DFT results

* MoN12Nb7 [Pm, #6]: r²SCAN volumetric mass density 7.64 g cm⁻³, energy relative to competing phases 10 meV/atom, cohesive energy 6.46 eV atom⁻¹, density of states at the Fermi level 0.14 per eV per atom